| Compound | Space group | System | Functional | Result |
|---|---|---|---|---|
| orthorhombic ZnCd2K3Sb3 | Cmcm | - | r²SCAN+rVV10 | volume per atom 32.6 Å^3/atom |
| cubic Al3Sc5O12 | Ia-3d | - | hybrid DFT (HSE06) | computed minimum direct band gap 5.56 eV |
| monoclinic SrAs2 | P2_1/m | - | r²SCAN+rVV10 | magnetic moment per atom 0.00 μ_B/atom |
| KNaPb2O3 | P213 | - | DFT (r2SCAN) | computed VBM–CBM gap 1.87 eV |
| hexagonal NiSrSb | P-6m2 | compare: mixture | PBEsol against the same mixture | formation energy with respect to competing phases (PBEsol) 31 meV per atom |
| double perovskite BiYBa2O6 | - | - | the Bethe-Salpeter equation (on r²SCAN's bands) | S1 exciton binding energy (BSE) 0.592 eV; E(first bright exciton) − E(S1) 414 meV; singlet–triplet energy gap ΔEST 217.6 meV |
| orthorhombic AsTeI | Pnma | - | hybrid DFT (HSE06) | computed minimum direct band gap 1.35 eV |
| GaAsO4 | C2221 | - | hybrid DFT (HSE06) | magnetic moment per atom 0.00 μ_B/atom |
| tetragonal GaInCdSe4 | I-4 | - | r²SCAN+rVV10 | lowest optical phonon frequency at Γ 60 cm^-1; highest Γ-point phonon frequency including LO–TO splitting 273 cm^-1 |
| rhombohedral PdMgO3 | R-3 | temperature: 300 | PET-OMAD, anharmonic (SCPH), on a structure that the potential relaxed and DFT didn't | minimum static SCPH frequency in the supercell at 300 K with a machine-learning interatomic potential 77 cm^-1; lowest cell-doubling ω_static (SCPH, 300 K, MLIP) 98 cm^-1; anharmonicity metric σA (MLFF-based SCPH, T = 300 K) 0.19; vibrational free energy at 300 K from SCPH with a machine-learned potential 53.3 meV per atom; lowest temperature of dynamical stability from SCPH with an MLIP 0.0 K |
| Cs2LiInF6 | Fm-3m | - | r²SCAN, of the electrons alone, at long wavelengths | refractive index n 1.540; birefringence 0.000 |
| orthorhombic BiSrLi | Pnma | - | r²SCAN+rVV10 | lowest optical phonon frequency 51 cm^-1; highest Γ-point phonon frequency including LO–TO splitting 332 cm^-1 |